Simulation summary

orthorhombic PdNi₃ (Cmmm), -0.5% uniaxial strain along [001] by PW91 => density of states within about 0.2 eV of the Fermi energy 1.651 states/eV per atom, spin polarization around the Fermi energy -79.67 %, largest on-site spin moment 0.771 μ_B
tetragonal Ti₄NbN₅ (I4/mmm) by optB88-vdW (remark: doubtful) => density of states within about 0.2 eV of the Fermi energy 0.423 states/eV per atom
trigonal Rh₃Si₂ (P3̄m1), -1.5% biaxial strain in the (10-10) plane by GGA-PBE => density of states within about 0.2 eV of the Fermi energy 0.235 states/eV per atom
Hf2Pb3C3Sn2 (R3m) by DFT-LDA => density of states within about 0.2 eV of the Fermi energy 0.515 states/eV per atom
Au3Pd2Cu2Al2 (P3m1) by rSCAN => density of states within about 0.2 eV of the Fermi energy 0.323 states/eV per atom
cubic Laves phase SrPd₂ (Fd3̄m) by GGA-PBE => density of states within about 0.2 eV of the Fermi energy 0.464 states/eV per atom
FeNbSe4 (P2/m), at 2 GPa by GGA-PBEsol => density of states within about 0.2 eV of the Fermi energy 0.637 states/eV per atom, largest on-site spin moment 0.000 μ_B
SnH4 (Cmcm) by TPSS => density of states within about 0.2 eV of the Fermi energy 0.149 states/eV per atom
Fe3Co (Cmmm), +3% uniaxial strain along [010], other dimensions held by GGA-PBE => density of states within about 0.2 eV of the Fermi energy 0.665 states/eV per atom, average Fermi velocity 3.703 10⁵ m/s, spin polarization around the Fermi energy -31.14 %, largest on-site spin moment 2.573 μ_B, axial stress under uniaxial loading (tensile positive) 8.152 GPa
tetragonal WSe₃ (P4/nmm) by AM05 (remark: doubtful: it relaxed to a cell whose proportions differ from the given one's by over 8%) => density of states within about 0.2 eV of the Fermi energy 0.319 states/eV per atom
cubic MnNiAlSn (F4̄3m) by GGA-PBEsol => density of states within about 0.2 eV of the Fermi energy 0.686 states/eV per atom, average Fermi velocity 2.995 10⁵ m/s, spin polarization around the Fermi energy -57.82 %, largest on-site spin moment 3.337 μ_B
orthorhombic Ni₃Fe (Pmmn) by GGA-PBE => density of states within about 0.2 eV of the Fermi energy 0.855 states/eV per atom, spin polarization around the Fermi energy -61.33 %, largest on-site spin moment 2.743 μ_B [measured: Ni3Fe (Cu3Au type, Pm-3m): ordered moment = 2.97 μB (for Fe, ordered, neutron diffraction)]